DFT results

With r2SCAN+rVV10, we obtain for RuCpEt(CO)2 adsorbed on bare monoclinic WO3(001) (0.92 intact molecules per nm²) (remark: not checked against measurements) an Ead (negative values indicate attraction to the surface) of -1.10 eV. With rev-vdW-DF2//r2SCAN+rVV10, we obtain for CF3 on hydroxylated α-cristobalite SiO2(101) with 4.9 Q3 silanols per nm² (0.61 intact molecules per nm²) (remark: the same calculation in r2SCAN+rVV10 missed its lab check; at best metastable, as a reacted form is lower in r2SCAN+rVV10) an Ead (negative values indicate attraction to the surface) of -0.19 eV.